DFT results

Q: What does DFT-PBEsol give for Fe on Ir's site in fcc Ir (space group Fm-3m) (remark: this method missed its lab check)?
A: The elastic dipole P, with P_ij = P δ_ij (positive for expansion of the host) is -6.0 eV.

Q: What does DFT-r2SCAN give for Si dangling bond back-bonded to two Si and one O near the Al2O3/Si(001) interface (at a depth of 0.6 Å in Si, measured from interface 1 between its upper (001) face and Al2O3) (remark: one site in one model; the same calculation in HSE06 failed its lab check)?
A: The effective correlation energy U_eff at charge state 0 is 0.33 eV.